Computed values

Calculations on ZnCaSi<sub>2</sub>N<sub>4</sub> in I-4 with r2SCAN meta-GGA (remark: signs depend on the cell's orientation) yield a piezoelectric strain tensor component d<sub>14</sub> of 4.1 pC/N, a piezoelectric strain tensor component d<sub>15</sub> of 3.4 pC/N, a piezoelectric strain tensor component d<sub>31</sub> of 1.7 pC/N and a piezoelectric strain tensor component d<sub>36</sub> of 13.3 pC/N.